[AM05] ordered Mg0.25Hg0.75Se (space group #121), Ga substituting for Hg (site 1 of 2), 1 in 12: substitution energy = -0.2 eV
[DFT-r2SCAN] B2 CoSi, Cd substituting for Co, 1 in 16: substitution energy = 5.6 eV
[DFT (LDA)] CsCl-type AlIr, Sc substituting for Ir, 1 in 16 (remark: doubtful: it includes the strain energy of another functional's geometry): substitution energy = 1.8 eV
[MACE-MPA-0+D3(BJ) (machine-learned potential)] beta-Sr2SiO4, Ru substituting for Si, 1 in 4: substitution energy = 8.3 eV
[DFT-HSE06] Nb3Au2 (space group I4/mmm), Cu substituting for Au, 1 in 10: substitution energy = 0.5 eV
[DFT-PBEsol] Ag5MgCa4 (space group #123), Cd substituting for Mg, 1 in 4: substitution energy = 0.2 eV
[DFT-PBEsol] In4Mg7Ca3 (space group #2), Ba substituting for Ca (18-fold site), 1 in 6: substitution energy = -0.1 eV
[PET-OMat-S (machine-learned potential)] antiperovskite AuRb3O, Zn substituting for Au, 1 in 7: substitution energy = 1.5 eV
[MACE-MPA-0 (machine-learned potential)] Mn2TaB4 (space group #71), C substituting for B (3-fold site), 1 in 20: substitution energy = 1.9 eV
[N12] ordered Hg0.25Zn0.75Se0.25Te0.75 (space group #156), Sb substituting for Te (next to 1 Hg and 3 Zn), 1 in 12: substitution energy = 1.1 eV
[r2SCAN+D3(BJ)] WSSe (space group P-6m2), Fe substituting for W (next to 6 S), 1 in 8: substitution energy = 3.0 eV
[DFT-HSE06] L12 Pt3In (space group Pm-3m), W substituting for In, 1 in 8: substitution energy = -0.1 eV
[MACE-MPA-0 (machine-learned potential)] NbTiCAs (space group #187), P substituting for As (next to 6 Ti), 1 in 8: substitution energy = -0.4 eV
[DFT-r2SCAN] TaBiBa2O6 (space group #148), Sr substituting for Ta, 1 in 4: substitution energy = 6.6 eV
[DFT-PBEsol] AgLa2Sr (space group #99), Na substituting for Sr, 1 in 8: substitution energy = 0.5 eV
[BEEF-vdW] Hf3Ge2 (space group P4/mbm), Ni substituting for Hf (4-fold site), 1 in 18 (remark: doubtful: it includes the strain energy of another functional's geometry): substitution energy = 1.4 eV